Computed values

Task: estimate the DFT-r2SCAN result for an ordered alloy formed by replacing 1 out of every 16 Ru atoms with Cr in ruthenium (P6₃/mmc) (neutral Ru15Cr cell of symmetry P-6m2, in tension along [0001], other stresses relaxed).
Answer: net magnetic moment M per 16-atom cell at tensile strain ε = 12.5% 0.02 μ_B and net magnetic moment M per 16-atom cell at tensile strain ε = 15% -1.05 μ_B